{"compound": "Sc(IO3)3", "space_group": "R-3", "method": "r²SCAN+rVV10", "DOS effective mass m_d* of the conduction band [m0]": 2.6, "effective density of states for electrons at T = 300 K [cm⁻³]": 1e+20, "energy distance from the lowest conduction band to the next [eV]": 0.08, "effective mass (holes) [m0]": 7.4, "m_dh* [m0]": 12, "N_v at 300 K [cm⁻³]": 1.1e+21}